Calculations on V substituting for Nb in Nb3S4 (P63/m) (1 in 12) with r2SCAN+SOC yield a density of states within about 0.4 eV of the Fermi level of 0.424 states/eV per atom.
Calculations on Sc$_{5}$AgSeS$_{7}$ (R3m, rhombohedral) with N12 yield a mean electron mass of 0.66 m_e.